DFT results

* initially bare Ge(100), with buckled dimers (p(2×2)), then modified (added Cl: 1.6 per nm²), recoil ejection of Cl from the surface, kick along the outward normal to the Cl atom, which has 1 Cl-Ge bond to the surface and is outermost, 1.28 nm² cell at 0 K, one trajectory after a recoil of 4.011 eV: r2SCAN molecular dynamics force on Cl at 13.16 fs (positive back toward the surface) 2.19 eV/Å, force on Cl at 24.93 fs (positive back toward the surface) 1.87 eV/Å, force on Cl at 42.28 fs (positive back toward the surface) 1.34 eV/Å, force on Cl at 64.3 fs (positive back toward the surface) 0.63 eV/Å, force on Cl at 90.46 fs (positive back toward the surface) 0.26 eV/Å
* aminated monoclinic HfO2(001), with 3.8 bridging NH2 and 3.8 bridging OH per nm², then modified (added HCl: 0.9 per nm²), recoil ejection of Cl from the surface, kick along the outward normal to the Cl atom, which has 1 Cl-Hf bond to the surface and lies 0.25 Å below the highest atom, 1.06 nm² cell at 0 K, one trajectory after a recoil of 6.103 eV: r2SCAN molecular dynamics force on Cl at 8.8 fs (positive back toward the surface) 1.28 eV/Å, force on Cl at 19.3 fs (positive back toward the surface) 1.25 eV/Å, force on Cl at 28.3 fs (positive back toward the surface) 1.04 eV/Å, force on Cl at 38.8 fs (positive back toward the surface) 0.86 eV/Å, force on Cl at 50.8 fs (positive back toward the surface) 0.72 eV/Å